Calculated properties

crystal & space group & method & result \\
\hline
Mg$_{4}$Sb$_{2}$O$_{9}$ & #165 & r²SCAN & net spin moment 0.00 μ_B/atom \\
Hf$_{4}$GaGe & #97 & phonons alone in r²SCAN, at 300 K & electron λ$_{mfp}$(300 K) 5.51 nm \\
Sc$_{6}$RuTe$_{2}$ & #189 & r²SCAN & mass density 5.23 g/cm³; E$_{hull}$ (compound itself excluded from the hull) -8 meV per atom; cohesive energy of the solid 4.68 eV atom⁻¹; total DOS at the Fermi energy 0.96 per eV per atom \\
europium thioaluminate & #66 & r²SCAN & mass density 3.43 g/cm³; E$_{hull}$ (compound itself excluded from the hull) -70 meV per atom; cohesive energy of the solid 4.69 eV atom⁻¹ \\